DFT results

Formula; Space group; Case; Functional; Remark; Result
diamond cubic Si; Fd-3m; Au on Si's site next to interstitial Si, net spin 1 μB at charge 0 and 0 μB at charge -1, in a metastable form at charge -1; HSE06; "it has rearranged away from the named sites; one charge is never the lowest (negative U); such values missed their lab check"; "Franck–Condon relaxation energy in charge state 0 after a vertical transition from charge state -1 0.01 eV; Huang–Rhys factor on the q = 0 potential energy surface, starting from the q = -1 structure 0.23; ħω_eff, charge state q = 0, along the 0/-1 configuration coordinate 33 meV; Franck–Condon relaxation energy in charge state -1 after a vertical transition from charge state 0 0.01 eV; Huang–Rhys factor on the q = -1 potential energy surface, starting from the q = 0 structure 0.23; ħω_eff, charge state q = -1, along the 0/-1 configuration coordinate 33 meV"
the reaction Rh(cyclo[CH2CH2CHCHCH2CHCHCH])(EtCp)* → Rh(EtCp)* + cyclo[CH2CH2CHCHCH2CHCHCH]* on Rh(100); -; -; harmonic transition-state theory on r2SCAN+rVV10//rev-vdW-DF2; "the same calculation in rev-vdW-DF2 missed its lab check on barriers; a bond is so stretched that an adsorbate may be little more than its pieces; close to its periodic image, so may depend on the cell's size; the barrier may be far too high, as the path may not begin at the reactant's lowest pose; the path may not begin at the reactant's pose; DFT didn't follow the whole path; the saddle is mainly another motion than the bond's breaking"; "log10 of the forward rate constant in s⁻¹ at 200 °C 6.1; log10 of the forward rate constant in s⁻¹ at 300 °C 7.1; log10 of the forward rate constant in s⁻¹ at 400 °C 7.8"
hydroxylated α-Al2O3(0001), with 15.3 bridging OH per nm²; -; band of the antisymmetric C-H stretch of CH3 bonded to C (4 modes per cell) at the reacting site after the step Ru(dmbd)(CO)3 → Ru(dmbd)(CO)2* + CO (dmbd = 2,3-dimethylbutadiene), 1.4 nm² cell; r2SCAN+rVV10; "not checked against measurements; the product may have lower forms"; IIR per cell (E ⊥ surface) 6.8 km/mol
amorphous 2:3:1 indium-gallium-zinc oxide; -; hydroxyl's O at an O vacancy holding two H (charge +2); r2SCAN ΔSCF; "a learned potential made the glass; some sites include a lasting rearrangement of the glass"; 1-standard-deviation spread of the O 1s XPS chemical shift over 8 sites 0.34 eV
aqueous cleavage of the Si-Si bond of Si(NH2)3-SiH3 (a cluster model of silicon-rich nitride) by F⁻; -; 3 further explicit waters, etchant at 1 mol/L, associative path; r2SCAN-D4/SMD//B3LYP-D4; this method missed its lab check; G(product complex) − G(separated reactants) at 25 °C -71.3 kJ mol⁻¹
gaseous Fe(C7H8BO2)(C5H5) (C7H8BO2 has SMILES c1cc[c-](B2OCCO2)c1); -; from the crystal with space group P212121, 4 formula units per primitive cell; rev-vdW-DF2; -; "net dipole moment 1.27 D; lowest harmonic vibrational frequency 34 cm^-1; average Fe–C bond length 2.035 Å"
cubic O3Y2; Ia-3; defect pair of hydrogen at an interstitial site and hydrogen at an interstitial site, charge 0, C1 symmetry, local vibrational mode: the 3rd highest of 6; HSE06 at r2SCAN's lattice; the structure may be metastable in r2SCAN; mode frequency (harmonic) 1138 cm^-1
CH2CO adsorbed on Si-terminated MnP-type RhSi(011) (axes b < a < c) precovered with 15.2 Si per nm²; -; 1.58 nm² cell; rev-vdW-DF2; -; "Bader charge on the adsorbate (net) -1.47 e; work function change upon adsorption, ΔΦ 0.00 eV; harmonic ν_max of the adsorbate 3139 cm^-1"
Si-Si back-bond oxidation of corner SiH-Si on an H-saturated Si10 cluster mimicking a (111) silicon face, by ClO⁻ anions in water; -; 3 further explicit waters, etchant at 1 mol/L, multistep oxidation; ωB97M-V/SMD//B3LYP-D4; this method missed its lab check; "ΔG of the reactant complex vs. separated reactants (25 °C) 28.4 kJ mol⁻¹; relative Gibbs energy of TS1 (Si-O formation, 25 °C, separated reactants taken as zero) 45.0 kJ mol⁻¹; free energy ΔG_int at 25 °C of the reaction intermediate prior to bond scission relative to the free reactants 39.1 kJ mol⁻¹; Gibbs energy of the second transition state relative to the separated reactants (Si-O forms, Si-Si breaks and O-Cl breaks, 25 °C) 61.1 kJ/mol; G(product complex) − G(separated reactants) at 25 °C -412.3 kJ mol⁻¹"
a-GaZnO (Ga:Zn = 2:1); -; O atom (bonded to 1 Ga and 2 Zn at 1.82 to 1.92 Å), defect-free, quenched sample 4; r2SCAN with semicore states; "such values missed their lab check; a learned potential made the glass; the sign means little, as η is near 1"; ¹⁷O quadrupolar coupling constant C_Q 4.08 MHz
amorphous 1:1:2 indium-gallium-zinc oxide; -; "O atom (bonded to 2 Ga and 1 Zn; 2.51 Å from the defect) at an O vacancy with one H 2.4 Å away (charge -1; as H on metal; the missing O was bonded to 1 In, 1 Ga and 2 Zn; the metals nearest to the vacant site are Zn at 1.5 Å, Zn at 1.6 Å, In at 2.0 Å, Ga at 3.0 Å and Ga at 3.6 Å)"; r²SCAN; "such values missed their lab check; a learned potential made the glass; it may ionize in a larger cell; metals trap two of the electrons, and in HSE06 such forms are almost never as stable as charge +1; includes a lasting rearrangement of the glass"; "¹⁷O quadrupolar coupling constant C_Q 5.47 MHz; asymmetry ηQ of the quadrupole coupling tensor 0.24"
a free-standing (001) film of 6 cation layers cut from monoclinic (P21/c) ZrO2; -; 2×1 cell, bare, doped with 1 Nb for Zr and 1 N for O per 54 Å² cell, dopants in the outermost cation layer; PBEsol on r2SCAN+rVV10 geometries; not checked against measurements; "Nb incorporation energy from monoclinic NbON with monoclinic ZrO2 formed -0.126 eV per Nb; Δ(E_vac,near − E_vac,far) on doping (faces near to and far from the dopants) -0.26 eV"
BP (F-43m) with Se on 6.25% of the P sites (2.7×10²¹ cm⁻³); -; periodic array of neutral dopants, at the undoped r2SCAN lattice, no spin-orbit coupling; HSE06 on r2SCAN geometries; not checked against measurements; "valence-band shift ΔEv relative to the undoped crystal, aligned at the host cores -0.137 eV; remaining spectral weight at the top of the valence band 99 %; Se character of the VBM 3.0 %; ΔEC on doping (host-core aligned) -0.208 eV; spectral weight retained by the conduction band edge 96 %; Se-projected weight of the conduction-band edge 6.3 %"
clean (-111) face of HfO2 in the monoclinic phase; -; "surface Hf atom (bonded to 6 O, and to N of the adsorbate; 1.4 Å below the adsorbate-free surface's top heavy atom; one of 2 alike) beside intact adsorbed benzotriazole, coverage 0.76 per nm²"; r2SCAN ΔSCF on r2SCAN+rVV10 geometries; "its lab check passed, but had no case like this; its calibration, in a metal, may not carry over; at best metastable, as a reacted form is lower; less sure for a transition metal in a compound"; Hf 4f7/2 binding energy (referenced to the vacuum level of the adsorbate-free surface, calibrated to one measured line) 21.69 eV
bare Pt(111) slab; -; "surface Pt atom (bonded to 9 Pt, and to Ti of the adsorbate; 0.1 Å above the adsorbate-free surface's top heavy atom) beside the adsorbed product of the step TiCl4 → TiCl3* + Cl*, coverage 0.94 per nm²"; r2SCAN on r2SCAN+rVV10 geometries; "the program warned about the relaxation's electronic state; the product may have lower forms"; "Q_Bader of Pt (ground state) -0.30 e; atoms-in-molecules (AIM) charge on Pt with the core vacancy present and its charge counted -0.23 e"
reaction Mo((CH3)3CN)2(N(CH3)2)2(g) + 2 SiH3N(CH3)2(g) → MoSi2(s) + 2 CH3C(CH2)CH3(g) + 2 CH3NCH2(g) + 4 HCN(g) + 9 H2(g); -; -; r2SCAN+rVV10//rev-vdW-DF2; this method missed its lab check, putting depositions too far uphill; "electronic energy of reaction 11.18 eV; reaction Gibbs energy at 200 °C with all gaseous species at partial pressures of 1 bar 0.17 eV; reaction Gibbs energy at 300 °C with all gaseous species at partial pressures of 1 bar -1.72 eV; reaction Gibbs energy at 400 °C with all gaseous species at partial pressures of 1 bar -3.63 eV"
adsorbate-free Au(111) surface; -; ordered monolayer of the sulfonic acid C4H10O3S (R-SO3H → RSO3* + ½ H2, R = butyl), 3.43 molecules per nm², 1 per cell; BEEF-vdW on rev-vdW-DF2 geometries; "this kind of calculation missed its lab check; such changes were mostly too negative; without the herringbone reconstruction"; work-function modification Δϕ due to the coating 0.98 eV
a shorted capacitor of polar (Pca21) Hf0.5Zr0.5O2 (001) between O-ended IrO2(100) electrodes; -; 8 cation planes thick, ordered alloy, rutile IrO2 strained to fit the film, abrupt single-domain model, polarization counted from cubic fluorite, with 1/2 O removed and 1/2 F added for each outermost cation at its top interface, polarized away from the top interface; RPBE on r2SCAN+rVV10 geometries; "not checked against measurements; the reference film became distorted at an interface"; n-type Schottky barrier shift at the top interface with respect to the stoichiometric case -0.73 eV
oxygen-assisted abstraction H2O2* + O* → OOH* + OH* on Mo(110) precovered with 10.7 O per nm²; -; 1.12 nm² cell; optB88-vdW//rev-vdW-DF2; "the same calculation in rev-vdW-DF2 missed its lab check on clean surfaces' barriers; the layer has a lower arrangement that the search missed; the layer rearranges into a higher form than its reference, and a lower one may exist; only an estimate, as no saddle converged; the clean surface's value is doubtful"; transition-state destabilization relative to the clean surface, both energies referenced to the gas (positive = less stable) 0.67 eV
GaS-supported PtSSe layer (Se-Pt-S bottom to top) in AbbA AcB registry; -; sites lettered from the bottom, anions in capitals, strained to a common lattice; HSE06-D3(BJ) on r2SCAN+rVV10 geometries; "not checked against measurements; sensitive to the layer spacing, which this method didn't relax"; relative stacking energy (AbbA BaC set to zero) 107.63 meV per unit cell
amorphous 1:3:2 indium-gallium-zinc oxide; -; "O atom (bonded to 2 Ga and 1 Zn; 3.56 Å from the defect) at interstitial H (charge +1; as a hydroxyl; nearest metals Ga at 2.4 Å, Zn at 2.6 Å, In at 3.0 Å, Ga at 3.1 Å and Zn at 3.3 Å)"; r²SCAN; "such values missed their lab check; a learned potential made the glass"; "¹⁷O quadrupolar coupling constant C_Q 5.66 MHz; asymmetry ηQ of the quadrupole coupling tensor 0.39"
Ta(110) with a terrace Cl density of 3.3 per nm²; -; etch step *TaOCl + *Cl → TaOCl2(g) (the Ta is an adatom, and takes Cl from the terrace), 1.23 nm² cell; RPBE//r2SCAN+rVV10; "not checked against measurements; the open-shell product is less sure"; "reaction energy including product desorption 3.43 eV; E_des(product) 2.44 eV; E_des of the product from its lowest-energy adsorbed state found 2.84 eV"
a-GaZnO (Ga:Zn = 5:1); -; "O atom (neighbours Ga at 1.83 Å (which has 4 O), Ga at 1.91 Å (4 O), Zn at 2.00 Å (5 O); 2.59 Å from the defect) at an O vacancy (charge 0; the missing O was bonded to 3 Ga; nearest metals Ga at 1.5 Å, Ga at 1.8 Å, Ga at 2.4 Å, Zn at 3.2 Å and Ga at 3.5 Å), 1 eV broadening, energy scale calibrated to ZnO's measured peak"; r2SCAN with a full core hole; "such values missed their lab check; a learned potential made the glass"; "O K-edge absorption threshold (taken at a cross-section of 0.25 Mb) 532.02 eV; center of mass of the O K-edge XAS spectrum between 528 and 548 eV 538.59 eV; location of the 1st of 5 maxima in the O K-edge absorption cross-section 535.3 eV; O K-edge XAS peak position (peak 2 of 5) 538.2 eV; E_peak (O K-edge absorption, peak 3 of 5) 540.6 eV; E_peak (O K-edge XAS, peak 4 of 5) 542.7 eV"
α-Bi2Te3; -; potassium at an interstitial site; r2SCAN+rVV10; -; dNN(K–Te) at q = +1 3.13 Å
MgO; Fm-3m; B on Mg's site next to F on O's site, charge 0, atom: O with 1 B at 1.46 Å and 5 Mg at 2.06 to 2.33 Å, 1.5 Å from the defect; r²SCAN; -; "QTAIM atomic charge of O in the ground state -1.69 e; change in O Bader charge relative to the perfect crystal -0.02 e"
bare Al(111); -; ordered monolayer of the thiol C11H24S (R-SH → RS* + ½ H2, R = undecyl), 4.84 molecules per nm², 1 per cell; optB88-vdW on rev-vdW-DF2 geometries; "not checked against measurements; noisy by about 0.05 eV"; work function of the unfunctionalized surface 4.26 eV
one F atom replacing one O atom in amorphous In-Zn oxide (In:Zn atomic ratio 5:1); -; -; HSE06; "a learned potential made the glass; not checked against measurements; a lower hop is often missed; one hop doesn't show how mobile it is; the sites that gave a value needn't be typical"; σ(Em,min) over sites, F single hop, q = +1 0.52 eV
rhombohedral AlLaO3; R-3c; calcium-on-lanthanum substitution, in its lowest form at each charge; DD-r2SCAN; "rough, as the host's stress is far from linear; not checked against measurements"; "trace of the relaxation volume tensor for q = +1, EF at the VBM -1.0 Å³; relaxation volume for q = +1, EF at the CBM -2.3 Å³"
Si32C16O48H32 supercell representing OSG (SiCOH) with one CH2 bridge per three oxygen bridges; -; reaction Si-O + CH3OH → Si-OCH3 + H-O of one molecule with one Si-O bond, at one 1.63 Å bond picked for a low transition state, with the attacked Si bonded to 4 O, and the leaving O to 2 Si at an angle of 134° to the bond; PBE0-D3(BJ) on r2SCAN+rVV10 geometries; the glass is a bond-switching model; "theoretical E_LUMO − E_HOMO at Γ for the starting cell without the molecule 7.13 eV; theoretical cell bandgap at the Γ point with the molecule adjacent, prior to reaction 6.88 eV; theoretical supercell bandgap at the Γ point in the transition state 7.03 eV; theoretical Γ-point electronic gap of the cell in the reaction's final state 7.07 eV"
rutile O2Ti; P42/mnm; tungsten-on-titanium substitution, net spin 0 μB at charge +2 and 1 μB at charge +1; HSE06; "depends on the cell's size; such values missed their lab check"; "Franck–Condon relaxation energy in charge state +2 after a vertical transition from charge state +1 1.05 eV; Huang–Rhys factor on the q = +2 potential energy surface, starting from the q = +1 structure 32; ħω_eff, charge state q = +2, along the +2/+1 configuration coordinate 27 meV; ħω_eff, charge state q = +1, along the +2/+1 configuration coordinate 25 meV"
additional potassium atom in the amorphous Ta50N32O18 matrix; -; relaxed from the largest voids, mean over sites; RPBE on r2SCAN geometries; "not checked against measurements; a learned potential made the glass; the glass settled further at some sites"; solution energy with bulk potassium as the reference state 0.46 eV
antipolar Pbca phase of HfO2 with Y and Nb substituted on 6.25% and 6.25% of the cation sites, respectively; -; clamped to the polar phase's (001) plane at 0% biaxial strain, in its own lowest orientation, one quasi-random Hf28Y2Nb2O64 cell; r²SCAN; not checked against measurements; "shortest edge length of the pseudo-cubic unit cell 5.020 Å; second-longest pseudocubic lattice parameter 5.043 Å; longest pseudocubic lattice parameter 5.257 Å"